At the r²SCAN level, tungsten incorporated on the hafnium sublattice next to tin incorporated on the hafnium sublattice (WHf–SnHf) in monoclinic hafnium(IV) oxide (No. 14) shows a minimum energy found with respect to the nearest pair for charge +2 and defect–defect distance 4.54 Å of 0.20 eV.
At the r²SCAN level, a nitrogen-site vacancy next to magnesium incorporated on the gallium sublattice (VN–MgGa) in alpha-gallium mononitride shows a minimum energy found with respect to the nearest pair for charge +2 and defect–defect distance 3.23 Å of 0.16 eV, a minimum energy found with respect to the nearest pair for charge +2 and defect–defect distance 3.73 Å of 0.38 eV, a minimum energy found with respect to the nearest pair for charge +2 and defect–defect distance 3.74 Å of 0.42 eV and a minimum energy found with respect to the nearest pair for charge +2 and defect–defect distance 4.54 Å of 0.44 eV.
According to r²SCAN, tantalum incorporated on the zirconium sublattice next to lanthanum incorporated on the zirconium sublattice (TaZr–LaZr) in baddeleyite (zirconium(IV) oxide) has a minimum energy found with respect to the nearest pair for charge 0 and defect–defect distance 4.56 Å of 0.18 eV.